Simulation summary

DFT-r2SCAN run on ordered ZnSe0.5S0.5 (space group No. 115) (remark: doubtful: it includes the strain energy of another functional's geometry) finished: mixing energy relative to ZnSe and ZnS in the F-43m structure = 10.12 meV per atom
DFT-HSE06 run on Zn4Se3S (space group P-43m) (remark: doubtful: it includes the strain energy of another functional's geometry) finished: mixing energy relative to ZnSe and ZnS in the F-43m structure = 6.280 meV per atom